Q: What does DFT-HSE06 give for a neutral As vacancy in KCaAs (space group P4/nmm) (24-atom cell)?
A: The calculated widest gap near the Fermi level is 0.604 eV, the calculated gap between filled and empty levels is 0.399 eV, the net spin moment of the cell is 1 μB and the largest spin moment on one atom is 0.031 μB.

Task: estimate the DFT (LDA) result for intermetallic Ir2Rh (100) (space group I4/mmm) (5.4 Å thick film).
Answer: work function 4.9 eV